DFT-r2SCAN gives ZnGa6Sn2 [C2/m] an elastic stiffness constant C11 of 58.1 GPa, an elastic stiffness constant C12 of 55.1 GPa, an elastic stiffness constant C13 of 41.4 GPa, an elastic stiffness constant C22 of 67.4 GPa, an elastic stiffness constant C23 of 49.2 GPa and an elastic stiffness constant C33 of 62.0 GPa.
r2SCAN+rVV10 predicts that Ba5Br6O4Si [C2/c, #15] has a main component Vzz of the EFG tensor at Si of -1.45 ×10²¹ V/m² and a ηQ(Si) of 0.08.
r2SCAN+rVV10 gives GeSbSr2Te5 [Cmc21, #36] a mean Bader effective charge QB of Sr of 1.50 e, a mean Bader effective charge QB of Ge of 0.37 e, a mean Bader effective charge QB of Sb of 0.65 e and a mean Bader effective charge QB of Te of -0.80 e.
r2SCAN+U gives Br6K2TlU [C2/m, #12] an energy separation between the spin-up and spin-down valence band maxima of 2.00 eV and an absolute difference between majority- and minority-spin CBM energies of 0.31 eV.
r2SCAN+rVV10 gives the 121Sb Mössbauer parameters of EuLiSb [Pnma, #62] a Sb IS vs. InSb of 1.78 mm/s, a Sb quadrupole interaction eQV_zz of -2.03 mm/s, a main component Vzz of the EFG tensor at Sb of 4.64 ×10²¹ V/m² and a ηQ(Sb) of 0.52.
DFT-r2SCAN gives Fe2Ge2Sc [Pbcm, #57] a largest spin magnetic moment in an atom-centered sphere of 2.53 μ_B and a stabilization energy of the best altermagnetic state over the best competing magnetic state of -156 meV per magnetic atom.
DFT-r2SCAN gives Eu2O5U [C2/c, #15] a U–O nearest-neighbor distance of 2.05 Å and a Eu–O nearest-neighbor distance of 2.33 Å.
r2SCAN+rVV10 predicts that C10H6CoN6NaO8 [P-1, #2] has a mean Bader effective charge QB of Na of 0.90 e, a mean Bader effective charge QB of Co of 1.36 e, a mean Bader effective charge QB of C of 0.81 e, a mean Bader effective charge QB of O of -0.88 e, a mean Bader effective charge QB of N of -0.69 e and a mean Bader effective charge QB of H of 0.14 e.
DFT-r2SCAN gives O8P2W [Pnma, #62] an atomic volume of 14.1 Å³ per atom.
DFT-r2SCAN predicts that GeNi2Sc2 [Immm, #71] has a 4p-projected electron count per Ge site in the occupied bands of 3.5 and an occupied Ge 4p band centre relative to EF of -3.52 eV.
DFT-r2SCAN gives CK2LuO7P [P21/m, #11] an electron m* (∥ a) of 0.55 m₀, an effective electron mass in the b direction of 0.61 m₀ and an electron effective mass me* along the c direction of 0.63 m₀.
DFT-r2SCAN gives BiCa2O6Sn [R3, #146] (remark: metallic, and in good metals electrons carry most of the heat) a bulk-to-shear modulus ratio of 2.22, a speed of sound (longitudinal) of 5.93 km/s, a shear wave velocity of 3.15 km/s, an average speed of sound of 3.52 km/s, a Debye temperature θD of 436 K and a lower limit of lattice thermal conductivity of 1.2 W/(m·K).
r2SCAN+rVV10 gives Br7Cs3Hg2 [Cmmm, #65] a mean Bader effective charge QB of Cs of 0.86 e, a mean Bader effective charge QB of Hg of 0.75 e and a mean Bader effective charge QB of Br of -0.58 e.
DFT-r2SCAN predicts that La2Rh3Si4Zn [P-4m2, #115] has a ρλ product along the least favorable axis of 32.6 ×10⁻¹⁶ Ω m².
r2SCAN+rVV10 shifted to the HSE06 gap gives As2Cs2HgK2 [R-3m, #166] a n(0) of 2.38, an ε_inf of 5.66, an index of refraction n for 589 nm light of 3.09, a double refraction at long wavelengths of 0.683, an optical birefringence at 589 nm of 1.510 and a direct-transition absorption onset at α = 1 × 10⁴ cm⁻¹ of 1.98 eV.
r2SCAN+U predicts that weberite-type Ag2CrF7Ni [Imma, #74] has a formation energy relative to the convex hull of 9 meV per atom and a density of 5.32 g/cc.